{"compound": "zinc fluoride (ZnF2)", "system": "(001)-oriented slab, ≈8 Å thick, Zn → Cd substitution at the outermost Zn sites", "method": "PBEsol", "ionization potential [eV]": 6.46}
{"compound": "bismuth niobium telluride BiNbTe4", "space_group": "Imma", "system": "(110)-oriented surface, slab thickness = 5.7 Å", "method": "AM05", "ionization potential [eV]": 4.55}
{"compound": "PbBaSSe", "space_group": "R3m", "system": "(11-20)-oriented surface, slab thickness = 6.8 Å", "method": "HSE06@PBE", "ionization potential [eV]": 4.51}
{"compound": "ordered AlAs0.25Sb0.75", "space_group": "Cm", "system": "(010)-oriented surface, slab thickness = 4.3 Å", "method": "PBEsol", "ionization potential [eV]": 5.27}
{"compound": "Al3NPAs", "space_group": "P3m1", "system": "(11-20)-oriented surface, slab thickness = 7.3 Å", "method": "HSEsol", "ionization potential [eV]": 5.77}
{"compound": "SnGe3", "space_group": "R3m", "system": "(11-20) surface, 4.2 Å film, hydrogen-capped", "method": "PBEsol", "ionization potential [eV]": 4.92}
{"compound": "antimony sulfide (Sb2S3)", "space_group": "Pnma", "system": "freestanding sheet, 2 layers thick", "method": "PBE0@PBE", "ionization potential [eV]": 6.04}
{"compound": "2H-copper indium oxide", "system": "(11-20)-oriented surface, slab thickness = 8.4 Å", "method": "PBEsol+D3", "ionization potential [eV]": 4.63}
{"compound": "ordered In0.5Ga0.5As0.5Sb0.5", "space_group": "Pmm2", "system": "(010)-oriented surface, slab thickness = 15.4 Å", "method": "PBE", "ionization potential [eV]": 4.41}
{"compound": "ordered Ga0.5Al0.5Sb", "space_group": "R3m", "system": "(11-20)-oriented surface, slab thickness = 8.8 Å", "method": "HSE06", "ionization potential [eV]": 5.09}
{"compound": "BiSnSbTe4", "system": "freestanding sheet", "method": "optB88-vdW", "ionization potential [eV]": 4.41}
{"compound": "sodium sulphide (Na2S)", "system": "(111)-oriented slab, film thickness ~11 Å", "method": "HSE06@PBE", "ionization potential [eV]": 4.79}
{"compound": "GeSc2Te4", "space_group": "I-4m2", "system": "(100)-oriented surface, slab thickness = 5.8 Å", "method": "PBEsol", "ionization potential [eV]": 4.94}
{"compound": "ordered Ga0.5Al0.5P", "space_group": "P3m1", "system": "(11-20)-oriented surface, slab thickness = 7.6 Å", "method": "PBE", "ionization potential [eV]": 5.80}
{"compound": "cuprite-type silver(I) oxide", "system": "(111)-oriented surface, slab thickness = 8.1 Å", "method": "HSE06", "ionization potential [eV]": 5.76}
{"compound": "strontium arsenide Sr3As4", "space_group": "Fdd2", "system": "(010)-oriented surface, slab thickness = 13.3 Å", "method": "PBEsol", "ionization potential [eV]": 3.40}
{"compound": "Cd3SeTe2", "space_group": "Imm2", "system": "(010)-oriented surface, slab thickness = 13.5 Å", "method": "PBEsol", "ionization potential [eV]": 5.33}
{"compound": "ordered In0.5Al0.5P0.5As0.5", "space_group": "R3m", "system": "(11-20)-oriented surface, slab thickness = 8.2 Å", "method": "HSE06", "ionization potential [eV]": 5.70}
{"compound": "Bi2O2Te", "space_group": "I4/mmm", "system": "(101) surface, 3.8 Å film", "method": "PBE+D4", "ionization potential [eV]": 4.54}
{"compound": "layered hexagonal aluminum nitride", "system": "(10-10)-oriented surface, slab thickness = 8.6 Å", "method": "PBE0@PBE", "ionization potential [eV]": 5.95, "experiment": "AlN (P63mc): ionisation energy 9.5 eV (air-exposed epitaxial film, unchanged after sputter and anneal, synchrotron ARUPS)"}
{"compound": "ordered In0.4Ga0.4Al0.2P", "space_group": "Imm2", "system": "(010)-oriented surface, slab thickness = 4.0 Å", "method": "optB88-vdW", "ionization potential [eV]": 5.43}
{"compound": "epsilon-lutetium sulfide", "system": "(0001)-oriented surface, slab thickness = 9.0 Å", "method": "r2SCAN+D4", "ionization potential [eV]": 7.43}
{"compound": "chalcopyrite AgInS2", "space_group": "I-42d", "system": "(110) surface, 6.2 Å film", "method": "HSE06@PBE", "ionization potential [eV]": 6.57}
{"compound": "InSbTe2Se", "system": "freestanding sheet", "method": "HSE06", "remark": "doubtful: the step to a band edge, which was taken from another method's bands, may not hold here", "ionization potential [eV]": 5.47}